According to r2SCAN molecular dynamics, the recoil ejection of As from the surface of clean GaAs(110) surface (kick 25° from the outward normal at a random open azimuth to the As atom, which has 3 As-Ga bonds to the surface and is outermost, 1.35 nm² cell at 0 K, one trajectory after a recoil of 9.215 eV) has a magnetisation integrated within the As's atomic spheres at t = 123.11 fs of 1.12 μB, a magnetisation integrated within the As's atomic spheres at t = 159.6 fs of 1.23 μB and a magnetisation integrated within the As's atomic spheres at t = 194.37 fs of 1.26 μB.